DFT results

crystal  space group  case  functional  result
antiperovskite InNSc₃  #221  uniaxial strain ε = +0.5% along [001]  MACE-MPA-0 (machine-learned potential)  E_strained − E_unstrained 0.201 meV per atom; applied uniaxial stress (σ > 0 for tension) 0.723 GPa
Ga6P2AsSb3  P3m1  -1% biaxial strain in the (0001) plane  DFT-LDA  E_strained − E_unstrained 2.447 meV per atom; mean in-plane stress (negative in compression) -1.558 GPa
elemental phosphorus (P)  #166  uniaxial strain ε = +2.4% along [0001]  DFT-LDA  E_strained − E_unstrained 0.876 meV per atom; applied uniaxial stress (σ > 0 for tension) 0.496 GPa
KNaO₄Zn₃  #8  under biaxial strain of +0.75% in the (001) plane  MACE-MPA-0 (machine-learned potential)  E_strained − E_unstrained 0.461 meV per atom; mean in-plane stress (negative in compression) 0.693 GPa
KNi₂P₂Sb₂  #71  +4.5% shear, axes [010] and [001]  PET-MAD-S 1.6 (machine-learned potential)  E_strained − E_unstrained 2.237 meV per atom; tangential stress 0.718 GPa
AlBN₂  #156  under biaxial strain of +1.5% in the (0001) plane  DFT-LDA  E_strained − E_unstrained 6.378 meV per atom; mean in-plane stress (negative in compression) 8.289 GPa
HNbSSe  #160  uniaxial strain ε = -3% along [112̄0]  PET-OMat-S+D3(BJ) (machine-learned potential)  E_strained − E_unstrained 9.467 meV per atom; applied uniaxial stress (σ > 0 for tension) -6.693 GPa
NaSrSb  P63/mmc  +1% uniaxial strain along [1-100]  SCAN+rVV10  E_strained − E_unstrained 0.166 meV per atom; applied uniaxial stress (σ > 0 for tension) 0.183 GPa
Sr2Fe2O5  Pbcm  +1.6% uniaxial strain along [010], other dimensions held  SevenNet-0 (machine-learned potential)  E_strained − E_unstrained 1.867 meV per atom; applied uniaxial stress (σ > 0 for tension) 2.623 GPa
copper(I) dicyanamide (CuC₂N₃)  #62  under biaxial strain of -1% in the (001) plane  DFT (PBEsol)  E_strained − E_unstrained 0.439 meV per atom; mean in-plane stress (negative in compression) -0.286 GPa
Li₁₀P₂Se₁₂Si  #105  uniaxial strain ε = -1% along [100]  DFT (PBEsol)  E_strained − E_unstrained 0.185 meV per atom; applied uniaxial stress (σ > 0 for tension) -0.273 GPa
Ge₄Hf₃Pd₄Zr  #6  +1% (001) biaxial strain, out-of-plane dimension fixed  DFT (PBEsol)  E_strained − E_unstrained 3.830 meV per atom; mean in-plane stress (negative in compression) 3.627 GPa
Cd₄Hg₂SSeTe₄  #21  under biaxial strain of +1% in the (001) plane  PET-OMat-S+D3(BJ) (machine-learned potential)  E_strained − E_unstrained 0.712 meV per atom; mean in-plane stress (negative in compression) 0.350 GPa
Ge₂O₆PbSr  #225  uniaxial strain ε = -0.75% along [111]  DFT (PBEsol)  E_strained − E_unstrained 0.738 meV per atom; applied uniaxial stress (σ > 0 for tension) -2.618 GPa
H₆NiPb  #166  +2.4% (101̄0) biaxial strain, out-of-plane dimension fixed  DFT (r2SCAN)  E_strained − E_unstrained 2.940 meV per atom; mean in-plane stress (negative in compression) 2.378 GPa
metacinnabar (mercuric sulfide)  -  uniaxial strain ε = -2.4% along [111]  sX-LDA  E_strained − E_unstrained 4.583 meV per atom; applied uniaxial stress (σ > 0 for tension) -1.620 GPa